Computed values

Task: estimate the LAK on r2SCAN geometries result for a Zn atom (neighbours O at 1.98, 2.00, 2.01 and 2.09 Å; H at 1.81 Å; nearest metal Zn at 2.78 Å; 1.81 Å from the defect) at interstitial H (charge 0; as H on metal; nearest metals Zn at 1.8 Å, Zn at 1.9 Å, In at 2.5 Å, Ga at 2.8 Å and Zn at 3.4 Å) in a-InGaZnO<sub>4</sub> cooled at a rate of 3 × 10¹² K/s (remark: a learned potential made the glass; the structure isn't a minimum in HSE06; the isotropic part lacks core polarization; this form is never the stable one in HSE06).
Answer: isotropic ⁶⁷Zn hyperfine coupling -38.0 MHz, principal ⁶⁷Zn hyperfine value (smallest in size) -22.3 MHz, principal ⁶⁷Zn hyperfine value (middle in size) -36.9 MHz and principal ⁶⁷Zn hyperfine value (largest in size) -54.7 MHz